* orthorhombic (Pca2_1) ZrO2(001) ferroelectric capacitor with Ti-terminated TiN(111) electrodes at zero bias, 8 cation planes thick, rock-salt TiN strained to fit the film, abrupt single-domain model, polarization counted from cubic fluorite, with 1/2 O removed and 1/2 N added for each outermost cation at its top interface, polarized toward the top interface, at the interface that the polarization points away from: r2SCAN+rVV10 (remark: not checked against measurements) distance between the film's outermost cation plane and the first electrode plane 2.77 Å, rumpling of the electrode's first atomic plane 0.15 Å, Bader charge per unit area of the electrode half nearer the interface 5.87 e/nm², average net charge on the film's outermost oxygen atoms from Bader analysis -1.41 e, height of the film's outermost O atom relative to its last cation plane 1.64 Å
* a shorted capacitor of polar (Pca21) ZrO2 (111) between Ru(0001) electrodes, 6 cation planes thick, hcp Ru strained to fit the film, abrupt single-domain model, polarization counted from cubic fluorite, with 1/2 F added for each outermost cation at its top interface, polarized away from the top interface, at the interface that the polarization points away from: r2SCAN+rVV10 (remark: not checked against measurements) distance between the film's outermost cation plane and the first electrode plane 3.53 Å, rumpling of the electrode's first atomic plane 0.09 Å, Bader charge per unit area of the electrode half nearer the interface 3.42 e/nm², average net charge on the film's outermost fluorine atoms from Bader analysis -0.80 e, average net charge on the film's outermost oxygen atoms from Bader analysis -1.19 e, height of the film's outermost F atom relative to its last cation plane 1.26 Å
* a shorted capacitor of tetragonal (P42/nmc) HfO2 (100) between O-ended IrO2(100) electrodes, 8 cation planes thick, clamped to the polar phase's lattice, pseudocubic indices, fourfold axis in the plane along the polar phase's long axis, rutile IrO2 strained to fit the film, abrupt single-domain model, at the wider of its two interfaces: r2SCAN+rVV10 (remark: not checked against measurements; the electrode is strained by up to 5.1%; the film didn't stay uniform, so its phase and any polarization are only the starting ones; an electrode reconstructed; the film reconstructed here) distance between the film's outermost cation plane and the first electrode plane 1.66 Å, rumpling of the electrode's first atomic plane 0.39 Å, Bader charge per unit area of the electrode half nearer the interface -1.29 e/nm², average net charge on the film's outermost oxygen atoms from Bader analysis -1.13 e, height of the film's outermost O atom relative to its last cation plane 1.13 Å
* shorted Pt(111)/w-Al0.67Sc0.33N(0001)/Pd(111) stack, listed bottom/film/top, 8 cation planes thick, ordered alloy with zigzag chains of the rarer cation, fcc Pt and fcc Pd strained to fit the film, abrupt single-domain model, polarized toward the top interface, at the interface that the polarization points toward: r2SCAN+rVV10 (remark: not checked against measurements) distance between the film's outermost cation plane and the first electrode plane 2.28 Å, rumpling of the electrode's first atomic plane 0.29 Å, Bader charge per unit area of the electrode half nearer the interface -4.92 e/nm², average net charge on the film's outermost nitrogen atoms from Bader analysis -2.17 e, height of the film's outermost N atom relative to its last cation plane -0.44 Å